{"compound": "an O vacancy near the interface of HfO2/SiO2 on Si0.75Ge0.25(001) strained to Si", "system": "1.3 Å into the amorphous SiO2 from interface 1, the upper (001) face of Si0.75Ge0.25 against SiO2, at a site bonded to 2 Si, Fermi level at the VBM of Si0.75Ge0.25, against O2 molecules", "method": "r2SCAN meta-GGA", "remark": "one site in one model; not converged with the cell's size; not checked against measurements", "defect formation energy E_f for q = +2 [eV]": 7.34, "defect formation energy E_f for q = +1 [eV]": 7.25}
{"compound": "AlOs", "space_group": "Pm-3m, No. 221", "system": "substrate-free layer, 1.95 nm thick, parallel to the (100) plane, 13-layer slab, Al-terminated on both sides", "method": "r2SCAN meta-GGA", "remark": "not checked against measurements", "energy per atom relative to the bulk crystal at 0 K (excess atoms referenced to Al metal) [eV atom⁻¹]": 0.078, "nominal-area surface energy γ (0 K, excess atoms at the chemical potential of bulk Al metal) [J/m²]": 0.90}
{"compound": "Co", "space_group": "P63/mmc, No. 194", "system": "tensile loading in the [0001] direction, uniaxial stress state", "method": "GGA-PBEsol", "strain energy at 1% tensile strain [meV atom⁻¹]": 1.4, "strain energy at 2.5% tensile strain [meV atom⁻¹]": 7.9, "strain energy at 5% tensile strain [meV atom⁻¹]": 29.7, "strain energy at 7.5% tensile strain [meV atom⁻¹]": 62.8, "strain energy at 10% tensile strain [meV atom⁻¹]": 104.9}
{"compound": "Si(111):H", "system": "reaction GeCl4(g) + H* → GeCl3* + HCl(g) (exchange with a surface group; the two bonds swap partners) at a surface Si atom, 1.15 nm² supercell", "method": "RPBE//r2SCAN+rVV10", "remark": "not checked against measurements", "activation barrier relative to the adsorbed state [eV]": 2.60, "transition-state energy relative to the separated reactants [eV]": 2.76, "activation energy of the reverse reaction starting from the adsorbed products [eV]": 2.39, "max(Ej − Ei) over all states i and later states j of the reaction path, including the desorbed state [eV]": 2.76}